crystal; case; functional; remark; ΔZPE of the pre-reaction complex (vs. free molecule + bare glass) [eV]; zero-point energy (ZPE) contribution to the transition state energy, referenced to the isolated molecule and the empty glass [eV]; zero-point energy correction to the energy of reaction (from the gas-phase molecule and the empty glass, with the by-product released as free gas) [eV]
amorphous SiO2 with one OH group to six Si (modelled as Si36O75H6); reaction Si-OH + H2S → Si-SH + H2O of one molecule with one Si-OH bond, at one 1.61 Å bond picked as typical, with the attacked Si bonded to 4 O, and the leaving O to 1 H and 1 Si at an angle of 120° to the bond; r²SCAN+rVV10; the glass is a bond-switching model; 0.07; 0.01; 0.05